First-principles data

rev-vdW-DF2 run on Si(100)-(2×1), with one OH and one H on each dimer, and every OH on the same side of the row, band of the bend of OH bonded to Si (2 modes per cell) at the reacting site before the step O-H* + MoO2Cl2 → O-MoO2Cl* + HCl, 1.2 nm² cell finished: harmonic wavenumber (intensity-weighted mean) = 874 cm-1
GGA-PBEsol run on amorphous SiO2 with 4.1 OH per nm², band of the torsion of OH bonded to Si (one mode per cell) at the reacting site after the step O-H* + SiH3(NiPr2) → O-SiH3* + HNiPr2, 1.5 nm² cell (remark: such values missed their lab check in r2SCAN+rVV10; one small patch, and a learned potential made the glass; the product may have lower forms; less sure, as it couples to atoms that were held) finished: harmonic wavenumber = 586 cm-1
r2SCAN+rVV10 run on β-Si₃N₄(0001) with 6.0 NH₂/nm² and 6.0 NH/nm², gain peak (mostly the bend of CH bonded to two C and Hf) in the infrared difference spectrum (after less before, reacting groups only, field normal to the surface, 20 cm-1 line width) of the step N-H* + Hf(MeCp)2Me(OMe) → N-Hf(MeCp)2(OMe)* + CH4, 1.5 nm² cell (remark: such values missed their lab check in r2SCAN+rVV10; the product may have lower forms) finished: harmonic wavenumber = 1052 cm-1
r²SCAN run on monoclinic ZrO2 (P21/c), Al on Zr's site next to C on O's site, charge +3, at a 3-fold site of O, C1 symmetry, local vibrational mode: the 3rd highest of 3 (remark: its lab check passed, but had no case like this; may lie within the host's longitudinal optical band) finished: harmonic wavenumber = 828 cm-1, harmonic wavenumber (¹³C in place of ¹²C at the defect's C) = 821 cm-1